Simulation summary

formula  space group  functional  E_f [eV per atom]  experiment
CsIO3  R3m  r²SCAN  -1.02  CsIO3 (phase not stated): formation enthalpy = -526.3 kJ/mol (298 K)